Calculated properties

Formula  Case  Functional  Remark  Result
ordinary Hf–O bond near the interface between the HfSiO₄ film and the Si(001) surface  1.4 Å into the amorphous HfSiO4 from interface 1, the upper (001) face of Si against HfSiO4, total charge 0, reaction: Hf-O + H2 → Hf-H + H-O  r²SCAN+rVV10 + transition-state theory with a kT/h prefactor  one path at one site in one model; not checked against measurements  common logarithm of the forward rate coefficient in s⁻¹, with zero-point correction, at 125 °C -20.8; common logarithm of the forward rate coefficient in s⁻¹, with zero-point correction, at 400 °C -6.8; decadic logarithm of the ZPVE-corrected rate constant of the reverse reaction in s⁻¹ at 125 °C 10.0; decadic logarithm of the ZPVE-corrected rate constant of the reverse reaction in s⁻¹ at 400 °C 11.4
gaseous SnFBr  name: bromofluorotin  binary-encounter-Bethe (BEB) theory on G0W0 levels//ωB97X-D3(BJ)  not checked against measurements  total electron impact ionisation cross-section at 100 eV 8.82 Å²; total electron impact ionisation cross-section at 200 eV 6.84 Å²; total electron impact ionisation cross-section at 500 eV 3.96 Å²; total electron impact ionisation cross-section at 1000 eV 2.39 Å²